| Crystal | Symmetry | Method | Result |
|---|---|---|---|
| Pt₃NiCaO₈ | R3̄m | hybrid DFT (HSE06) | calculated min. direct gap 3.64 eV; calculated Eg (with SOC) 3.65 eV |
| PbZn₅Nd₂ | Cmcm | DFT (r2SCAN) | partial DOS of Nd 5d states at EF per eV and Nd atom 0.89; partial DOS of Zn 3d states at EF per eV and Zn atom 0.008; partial DOS of Pb 6s states at EF per eV and Pb atom 0.007; partial DOS of Pb 6p states at EF per eV and Pb atom 0.19 |
| ZrMg₃ | P4/mmm | DFT (r2SCAN) | plasma energy 3.70 eV; Fermi velocity vF (rms) 4.66 ×10⁵ m/s; ρλ 19.3 ×10⁻¹⁶ Ω m²; smallest intraband plasma frequency 2.31 eV; highest plasma frequency ωp in any direction 4.23 eV; ρλ product along the best axis 15.0 ×10⁻¹⁶ Ω m² |
| CuPd₄Sb | Cmmm | DFT (r2SCAN) | plasma energy 5.85 eV; Fermi velocity vF (rms) 7.13 ×10⁵ m/s; ρλ 10.7 ×10⁻¹⁶ Ω m²; smallest intraband plasma frequency 5.65 eV; highest plasma frequency ωp in any direction 5.99 eV; ρλ product along the best axis 9.86 ×10⁻¹⁶ Ω m² |
| VEu₂SbO₇ | Ima2 | DFT (r2SCAN) | DOS at EF with SOC 0.88 per eV per atom |
| ZnLi₃NaTeO₆ | C2 | DFT (r2SCAN) | r²SCAN energy gap without spin-orbit interaction 3.46 eV |
| RhNi₂Sr₂ | Immm | DFT (r2SCAN) | partial DOS of Sr 4d states at EF per eV and Sr atom 0.20; partial DOS of Ni 3d states at EF per eV and Ni atom 0.50; partial DOS of Rh 4d states at EF per eV and Rh atom 0.63 |
| Bi₂LaIO₈ | Cmmm | DFT (r2SCAN) | a-axis hole mass mh,a 0.69 m_0; hole effective mass along c 1.1 m_0; b-axis hole mass mh,b 1.3 m_0 |